Relaxed structures from a DFT study of an ordered monolayer of the aminosilane C11H19NSi (O-H* + R-SiMe2(NMe2) → O-SiMe2R* + HNMe2, R = benzyl) on β-Si3N4(0001) with 6.0 OH and 6.0 NH per nm²; 2 molecules per nm², 1 per cell

They can include metastable forms, forms that only their symmetry keeps from distorting, and reference structures, such as a clean host or a free molecule. Many lattices were held, and may come from another functional. Learned potentials proposed many of the starting structures, and made any amorphous part.

A slab (9 C, 24 H, 20 N, 3 O and 16 Si atoms), relaxed in rev-vdW-DF2 with the first 20 atoms held:
72
Lattice="6.5791 3.7984 0 -6.5791 3.7984 0 0 0 36" pbc="T T F"
H 1.971 1.461 1
H 4.328 4.775 1
H 0.28 5.159 1
H -0.657 2.727 1.36
H -3.89 3.005 1.359
H -2.033 5.664 1.36
Si 1.52 2.207 2.197
N -0.203 2.392 2.197
N -4.406 2.779 2.197
N 2.193 3.798 2.197
Si 3.908 4.011 2.197
Si 1.152 5.177 2.197
N -1.97 6.225 2.197
N 1.97 1.372 3.649
Si -1.152 2.42 3.649
Si -3.908 3.586 3.649
N -2.193 3.798 3.649
N 4.406 4.818 3.649
N 0.203 5.205 3.649
Si -1.52 5.389 3.649
Si 1.512 2.205 5.11
N -0.219 2.391 5.109
N -4.39 2.788 5.106
N 2.191 3.8 5.137
Si 3.914 4.004 5.119
Si 1.153 5.189 5.113
N -1.963 6.208 5.116
N 1.966 1.379 6.566
Si -1.151 2.399 6.586
Si -3.908 3.597 6.573
N 4.411 4.79 6.593
N 0.223 5.241 6.58
Si -1.502 5.387 6.592
N -2.188 3.794 6.68
Si 1.541 2.209 8.045
N -0.142 2.415 7.961
N -4.379 2.73 8.001
N -2.002 6.226 8.035
Si 3.913 4.021 8.078
Si 1.15 5.148 8.058
N 2.205 3.791 8.198
H -3.566 2.613 8.62
H -2.517 5.59 8.664
H -0.596 2.793 8.794
H -4.697 4.171 9.188
H -0.59 5.79 9.236
O 2.051 1.338 9.358
O 4.384 4.893 9.372
O 0.188 5.197 9.391
H -2.537 3.707 10.357
H -0.83 3.413 10.735
Si -2.187 1.37 11.03
C -1.86 3.238 11.097
H 0.161 0.614 11.265
H 1.899 5.244 11.305
H 2.56 3.62 11.632
H -0.97 6.906 11.739
C 5.794 4.195 11.787
C 2.741 4.701 11.766
H -4.127 4.372 12.11
C -2.035 3.922 12.423
C -3.28 4.454 12.798
H 2.738 4.915 12.848
H -0.66 0.659 12.852
H 0.026 3.673 13.023
C -0.956 4.061 13.31
C -3.44 5.107 14.021
H 2.163 1.724 14.289
C -1.115 4.715 14.533
C -2.358 5.241 14.894
H -0.258 4.825 15.202
H -2.48 5.758 15.848

A slab (9 C, 24 H, 20 N, 3 O and 16 Si atoms), relaxed in rev-vdW-DF2 with the first 20 atoms held:
72
Lattice="6.5791 3.7984 0 -6.5791 3.7984 0 0 0 36" pbc="T T F"
H 1.971 1.461 1
H 4.328 4.775 1
H 0.28 5.159 1
H -0.657 2.727 1.36
H -3.89 3.005 1.359
H -2.033 5.664 1.36
Si 1.52 2.207 2.197
N -0.203 2.392 2.197
N -4.406 2.779 2.197
N 2.193 3.798 2.197
Si 3.908 4.011 2.197
Si 1.152 5.177 2.197
N -1.97 6.225 2.197
N 1.97 1.372 3.649
Si -1.152 2.42 3.649
Si -3.908 3.586 3.649
N -2.193 3.798 3.649
N 4.406 4.818 3.649
N 0.203 5.205 3.649
Si -1.52 5.389 3.649
Si 1.512 2.205 5.108
N -0.219 2.392 5.11
N -4.391 2.787 5.106
N 2.191 3.8 5.138
Si 3.914 4.004 5.12
Si 1.153 5.189 5.113
N -1.963 6.209 5.116
N 1.97 1.379 6.561
Si -1.15 2.401 6.587
Si -3.909 3.594 6.576
N 4.411 4.792 6.593
N 0.221 5.238 6.58
Si -1.505 5.387 6.592
N -2.189 3.793 6.681
Si 1.545 2.207 8.038
N -0.14 2.406 7.964
N -4.384 2.725 8
N -2.004 6.226 8.036
Si 3.914 4.025 8.078
Si 1.146 5.144 8.059
N 2.205 3.79 8.201
H -3.585 2.63 8.642
H -2.533 5.593 8.656
H -0.606 2.735 8.811
H -4.691 4.177 9.216
H -0.611 5.772 9.21
O 2.074 1.344 9.344
O 4.392 4.897 9.38
O 0.17 5.186 9.388
H 0.131 1.672 10.855
Si 4.302 4.879 11.067
H -3.088 3.45 11.185
H 2.13 6.081 11.151
H 2.695 2.963 11.267
H -2.194 6.204 11.412
C -3.437 2.468 11.549
H 0.09 4.034 11.47
C -0.508 1.378 11.703
C 3.686 3.22 11.671
H -0.119 0.403 12.052
C -0.124 3.743 12.503
H -3.513 2.542 12.646
C -0.424 2.404 12.8
H 3.605 3.238 12.772
H 0.155 5.744 13.258
C -0.091 4.709 13.51
C -0.69 2.063 14.135
H -0.92 1.023 14.388
C -0.363 4.358 14.835
C -0.66 3.028 15.142
H -0.336 5.114 15.623
H -0.868 2.739 16.175

A slab (9 C, 24 H, 20 N, 3 O and 16 Si atoms), relaxed in rev-vdW-DF2 with the first 20 atoms held:
72
Lattice="6.5791 3.7984 0 -6.5791 3.7984 0 0 0 36" pbc="T T F"
H 1.971 1.461 1
H 4.328 4.775 1
H 0.28 5.159 1
H -0.657 2.727 1.36
H -3.89 3.005 1.359
H -2.033 5.664 1.36
Si 1.52 2.207 2.197
N -0.203 2.392 2.197
N -4.406 2.779 2.197
N 2.193 3.798 2.197
Si 3.908 4.011 2.197
Si 1.152 5.177 2.197
N -1.97 6.225 2.197
N 1.97 1.372 3.649
Si -1.152 2.42 3.649
Si -3.908 3.586 3.649
N -2.193 3.798 3.649
N 4.406 4.818 3.649
N 0.203 5.205 3.649
Si -1.52 5.389 3.649
Si 1.51 2.203 5.111
N -0.218 2.404 5.107
N -4.395 2.791 5.117
N 2.194 3.796 5.134
Si 3.915 4.006 5.109
Si 1.154 5.185 5.117
N -1.963 6.211 5.11
N 1.936 1.371 6.574
Si -1.154 2.416 6.58
Si -3.918 3.598 6.596
N 4.405 4.817 6.562
N 0.219 5.215 6.584
Si -1.508 5.401 6.59
N -2.194 3.803 6.694
N -0.164 2.423 8.01
N -4.415 2.752 8.042
Si 3.897 4.037 8.038
N -2.001 6.281 7.97
Si 1.561 2.223 8.051
Si 1.128 5.165 8.067
N 2.198 3.817 8.175
H -0.46 3.188 8.634
H -3.602 2.609 8.663
H -2.137 5.693 8.795
H -1.3 1.487 9.202
H -4.652 4.222 9.245
O 2.071 1.393 9.374
O 4.362 4.935 9.352
O 0.119 5.06 9.354
H -6.527 3.769 10.517
Si 0.045 5.196 11.032
H -2.472 5.391 11.077
H -1.919 3.699 11.235
H -5.003 3.305 11.303
H 2.304 4.241 11.426
C 0.476 7.009 11.37
C -1.701 4.743 11.524
H 1.058 2.978 11.576
C 1.288 4.033 11.802
H 4.61 4.282 11.869
H -1.809 4.808 12.62
C -0.011 0.017 12.655
C 5.262 4.326 12.746
H 1.295 4.143 12.9
H -4.734 3.528 13.724
C -5.762 3.903 13.783
C -1.776 1.111 13.927
H 3.784 5.304 13.974
C 0.359 0.689 14.966
C -0.94 1.195 15.044
H 1.026 0.757 15.828
H -1.298 1.657 15.967
